* trigonal Rh-Sn compound RhSn in P-3m1, #164, Co substituting for Rh, 1/18 substitution: DFT (LDA) (remark: doubtful: it includes the strain energy of another functional's geometry) ΔE_sub 0.79 eV
* Ta6Nb in C2/m, (100) surface, 10.3 Å film: DFT (r2SCAN) mean nearest-neighbour (NN) spacing 2.764 angstrom, vertical distance between the film's topmost and bottommost nuclei 8.991 angstrom, minimum interatomic distance 2.649 angstrom
* orthorhombic tantalum titanium carbide Ta5Ti3C8 in C222, #21, Nb substituting for Ti (site 2 of 2), 1/6 substitution: hybrid DFT (HSE06) ΔE_sub 0.91 eV
* orthorhombic Ba-Cu-Sn compound BaCuSn2 in Cmcm, #63, (001) surface, 4.6 Å thick film: vdW-DF-C09 density of states N(E) averaged over approximately E_F ± 0.2 eV 0.691 states/eV per atom
* triclinic LiHFeAsO5 in P-1, #2, N substituting for O (site 4 of 5), 1/20 substitution: BEEF-vdW (remark: not the ground state; doubtful: it includes the strain energy of another functional's geometry) ΔE_sub 4.15 eV
* orthorhombic Ni-Pt compound NiPt in Pmc21, #26, Pd substituting for Ni (next to 6 Ni and 6 Pt), 1/12 substitution: DFT (r2SCAN) unit-cell parameter a 3.763 angstrom, unit-cell parameter b 8.015 angstrom, length of lattice vector c 5.339 angstrom, mean dopant–neighbour distance over the 12 closest atoms 2.677 angstrom, per-atom volume change ΔV/V_0 1.618 %
* hexagonal lanthanum nickel copper germanide La2NiCuGe2 in P-6m2, #187, Zr substituting for La, 1/8 substitution: r²SCAN+SOC ΔE_sub 0.90 eV
* monoclinic Au-Ag-Sn compound Au6Ag5Sn in C2/m, #12, (010) surface, 8.7 Å thick film: vdW-DF-C09 calculated E_g 0.00 eV
* hexagonal Mg-Ag-Zn compound MgAg3Zn3 in P63/m, #176, (10-10) surface, 13.0 Å thick film: HSE12 density of states N(E) averaged over approximately E_F ± 0.2 eV 0.239 states/eV per atom
* trigonal Hf5ZrC3N3 in P3m1, #156: r²SCAN+SOC density of states N(E) averaged over approximately E_F ± 0.4 eV 0.210 states/eV per atom
* tetragonal Ti-Pd-Sn compound TiPd14Sn in P4/mmm, #123: DFT (r2SCAN) density of states N(E) averaged over approximately E_F ± 0.4 eV 0.932 states/eV per atom
* cubic Zr-Ni-Ag compound ZrNi4Ag in F-43m, #216, Cu substituting for Ag, 1/4 substitution: AM05 (remark: doubtful: it includes the strain energy of another functional's geometry) ΔE_sub -0.01 eV
* monoclinic Fe-Au-Pd compound Fe2Au4Pd3 in C2/m, #12: PET-OMat-S (machine-learned potential) G_Hill 37.97 GPa, Hill-averaged Young's modulus 104.9 GPa, maximum zone-centre vibrational frequency of the computational cell 183.3 cm-1, VRH Poisson's ratio 0.382, longitudinal acoustic velocity (polycrystalline average) 3.745 km s⁻¹, polycrystalline shear wave velocity 1.636 km s⁻¹
* Ba2AlBiO6 in Fm-3m: DFT (r2SCAN) unit-cell parameter a 8.131 angstrom
* monoclinic Na2HOBr in P21/m, #11: evGW0@r²SCAN calculated widest gap in the density of states around E_F 6.700 eV, calculated HOMO-LUMO gap 6.700 eV
* orthorhombic Ru-Co compound Ru2Co3 in Immm, #71, (001) surface, 12.6 Å thick film: HISS magnetization M 1.88 μ_B/atom